Computed values

compound  space group  system  functional  result
CoAl5B6O18  P-3  temperature: 300  Boltzmann equation in PET-MAD, on a structure that the potential relaxed and DFT didn't  mean lattice thermal conductivity at 300 K by the Boltzmann equation in a learned potential 33.47 W/(m K); lattice thermal conductivity in its best direction at 300 K by the Boltzmann equation in a learned potential 34.96 W/(m K); lattice thermal conductivity in its worst direction at 300 K by the Boltzmann equation in a learned potential 30.50 W/(m K); ratio of the best direction's lattice thermal conductivity to the worst's at 300 K by the Boltzmann equation in a learned potential 1.15; mean lattice thermal conductivity with one isotope of each element at 300 K by the Boltzmann equation in a learned potential 33.77 W/(m K); mean width of the phonons, as a share of their frequency, at 300 K by the Boltzmann equation in a learned potential 0.57 %
Mn2VO6  P42/mnm  -  r²SCAN+U  volume 9.5 Å³/atom
ZrMgH4  R-3m, rhombohedral  -  r2SCAN  formation energy -0.44 eV/atom
Cu4S5  I-42m, tetragonal  -  r²SCAN+rVV10  spin polarisation of the current, negative for the minority spin 0.00 %; root-mean-square Fermi velocity 1.97 10⁵ m/s; lowest plasma frequency of any direction 2.03 eV; resistivity times mean free path 24.6 10⁻¹⁶ Ω m²; resistivity times mean free path, along the best axis 21.7 10⁻¹⁶ Ω m²; resistivity times mean free path, along the worst axis 26.4 10⁻¹⁶ Ω m²